First-principles data

With HSE06@PBE, we obtain for novgorodovaite (CaCH₂O₃Cl) a calculated VBM–CBM gap of 5.27 eV.

As measured, La0.5Ca0.5MnO3 (alloy, Pnma) has an ordered moment of 2.02 μB (100 K, devitrified CE-type antiferromagnetic phase, same for Mn3+ and Mn4+, cooled in 7 T, warmed in 3 T, neutron diffraction). Calculations on CaLaMn2O6 in Fm-3m with DFT-PBEsol yield a density of electronic states g(E) within roughly 0.2 eV on either side of the Fermi level of 0.186 states/eV per atom and a highest spin magnetic moment among all atomic sites of 3.045 Bohr magnetons.

With rVV10, we obtain for WMoSTe3 in P3m1 (+2% uniaxial strain along [1-100]) (remark: without LO-TO splitting) a top zone-centre optical mode of 356 cm⁻¹.

With DFT-PBE, we obtain for rock-salt TiC in Fm-3m (+3% biaxial strain in the (111) plane, other dimensions held) an electronic density of states at the Fermi level N(EF) of 0.165 states/eV per atom, a strain energy per atom of 33.05 meV per atom and an average in-plane stress (σxx + σyy)/2 (tensile > 0) of 16.25 GPa.